DFT results

1. hexagonal MgY2B6 (space group P6/mmm, #191): DFT (PBEsol) elastic constant C33 331.1 GPa, elastic constant C44 132.6 GPa, Voigt-Reuss-Hill Poisson ratio ν_VRH 0.157, polycrystalline longitudinal elastic wave velocity vl 9.000 km s⁻¹, aggregate shear-wave velocity VS 5.744 km s⁻¹, Debye temperature derived from elastic moduli 841.2 K